Compound	Space group	Theory	Remark	Mixing enthalpy with respect to P4/nmm TaPO5 and P4/nmm TaAsO5 [meV/atom]
tetragonal Ta2AsPO10	P-4m2	DFT (r2SCAN)	doubtful: the cell and its end members may not have kept one structure	13.20